Simulation summary

a-SiO2 slab with 4.1 surface OH per nm², reaction O-H* + HfCp2Cl2 → O-Hf(C5H5)2Cl* + HCl (HfCp2Cl2 = dichlorobis(cyclopentadienyl)hafnium) at a full inhibitor layer of acetic acid (bound by AcOH + OH* → C2H3O2* + H2O; 3.4 per nm²), lateral cell area 1.45 nm², under 10 Pa of gas / transition-state theory on r²SCAN+rVV10 (remark: not checked against measurements; a spectator ligand has slipped on or left its metal; an unconfirmed saddle; one patch of a glass that a learned potential made; the slab has a lower form; with estimated vibrations) / log10(r_net / s⁻¹) per site at 150 °C, competing reactions neglected -24.8 / log10(r_net / s⁻¹) per site at 250 °C, competing reactions neglected -20.7 / log10(r_net / s⁻¹) per site at 350 °C, competing reactions neglected -17.8